Calculated properties

With PBEsol on HSE06 geometries, we obtain for the mean line of the regular Hf atoms inside the amorphous HfO2 in a stack of HfO2/SiO2/Si(001) (remark: one small model of the interface; the frozen core made Hf's shifts 21% too large in test molecules) a standard deviation of the initial-state Hf 4f core-level shift across atoms of 0.19 eV.